the gas-phase oxidative addition Rh(MeCp) + CH4 → RhH(MeCp)(CH3) by transition-state theory with Eckart tunneling on ωB97M-V//ωB97X-D3(BJ) (remark: this method missed its lab check on rates; needs a change of spin, so may be far slower; may be far slower at low pressure) → log10 of the rate constant in cm³ molecule⁻¹ s⁻¹ (100 °C, singlet path, high-pressure limit) -15.1, log10 of the rate constant in cm³ molecule⁻¹ s⁻¹ (200 °C, singlet path, high-pressure limit) -14.8, log10 of the rate constant in cm³ molecule⁻¹ s⁻¹ (300 °C, singlet path, high-pressure limit) -14.5, log10 of the rate constant in cm³ molecule⁻¹ s⁻¹ (400 °C, singlet path, high-pressure limit) -14.2